Calculated properties

Calculations on the reaction [C6H5N]H* + Hf(NMe2)4 → [C6H5N]Hf(NMe2)3* + HNMe2 (Hf(NMe2)4 = tetrakis(dimethylamido)hafnium) at a full inhibitor layer of aniline (bound by aniline → C6H6N* + ½ H2; 3.3 per nm²) on clean Ru(101̄0) surface (0.92 nm² supercell) with r2SCAN+rVV10 (remark: r2SCAN+rVV10's magnetism here may be an artefact) yield a shorter reacting H-N distance at the transition state of 1.30 angstrom, a d_long(H-N) of the reacting pairs at the TS of 1.33 angstrom, a shorter reacting Hf-N distance at the transition state of 2.24 angstrom and a d_long(Hf-N) of the reacting pairs at the TS of 2.36 angstrom.

With transition-state theory on rev-vdW-DF2//r2SCAN+rVV10, we obtain for H2 adsorbed on TiN(111) with the next layer's N sites all occupied by O, H on one in three O, and the product of MoO₂Br₂ reacting at O-H* to give O-MoO₂Br* and HBr (0.93 nm² supercell) (remark: not checked against measurements; the reference surface relaxed to a lower form) a log10 of the first-order rate constant for molecular desorption in s⁻¹ at 150 °C of 12.2, a log10 of the first-order rate constant for molecular desorption in s⁻¹ at 250 °C of 12.2, a log10 of the first-order rate constant for molecular desorption in s⁻¹ at 350 °C of 12.1 and a log10 of the first-order rate constant for molecular desorption in s⁻¹ at 450 °C of 12.1.

With transition-state theory on optB88-vdW//r2SCAN+rVV10, we obtain for the reaction [O]* + Mo(CO)6 → [O]Mo(CO)5* + CO at a full inhibitor layer of acetic acid (bound by AcOH → C2H3O* + O* + ½ H2; 3.9 per nm²) on bare Mo(110) (1.54 nm² cell, gas at 10 Pa) (remark: not checked against measurements; with estimated vibrations) an Arrhenius activation energy for product desorption into the gas phase at 250 °C of 0.97 eV and a log10 k in s⁻¹ for the product desorption step at 250 °C of 9.7.

With transition-state theory on ωB97M-V//r2SCAN+rVV10, we obtain for tetrakis(dimethylamido)hafnium adsorbed on a full inhibitor layer of 1-octanethiol (bound by OctSH + OH* → C8H17S* + H2O; 4.2 per nm²), less one molecule per cell, on amorphous HfO2 with 6.7 OH per nm² (1.19 nm² cell, gas at 10 Pa) (remark: not checked against measurements; one patch of a glass that a learned potential made; with estimated vibrations) a log10 of the equilibrium fractional coverage of the molecular (non-dissociated) precursor state at 250 °C, ignoring its reactions of -8.3.

With r2SCAN+rVV10, we obtain for the reaction MoO2Cl2 → MoO2Cl* + Cl* at a full inhibitor layer of butanethiol (bound by BuSH → C4H9S* + ½ H2; 6.1 per nm²), less one molecule per cell, on clean W(110) surface (1.48 nm² supercell) (remark: not checked against measurements; the inhibitors move aside, over an unknown barrier; the reference layer relaxed to a lower form; the top may be a constrained point on the way into the layer) a transition-state energy relative to the separated reactants of -0.88 eV.

With r2SCAN+rVV10, we obtain for the reaction Ru(cymene)(chd·H)* + H2 → Ru(chd·H)(H2)* + cymene (with the co-reactant's H-H bond parted) on amorphous TiO2 with 4.1 OH per nm², carrying the product of O-H* + Ru(cymene)(chd) → O-Ru(cymene)(chd·H)* (1.46 nm² cell) (remark: not checked against measurements; one patch of a glass that a learned potential made) a reaction energy from the separated reactants to the adsorbed products of 0.47 eV, a ΔE_rxn (separated reactants → separated products) of 1.32 eV and a gaseous product desorption energy of 0.86 eV.

Calculations on the reaction [C5H4N]* + MoO2Cl2 → Cl* + [C5H4N]MoO2Cl* at a full inhibitor layer of pyridine (bound by pyridine → C5H4N* + ½ H2; 4.2 per nm²) on bare Pt(111) (1.67 nm² cell) with rev-vdW-DF2//r2SCAN+rVV10 (remark: not checked against measurements; an unconfirmed saddle; the adsorbed precursor is ionized, so this holds only at about one per cell) yield an energy barrier with respect to the adsorbed state of 1.94 eV.

With r2SCAN+rVV10, we obtain for the reaction Ru(chd)(CO)2* + H2 → Ru(chd)(CO)(H2)* + CO on hydroxylated monoclinic ZrO2(-111), with 4.5 bridging OH per nm², carrying the product of Ru(chd)(CO)3 → Ru(chd)(CO)2* + CO (1.33 nm² cell) a length of the Ru-H bond created by the reaction, measured in the product of 1.78 angstrom.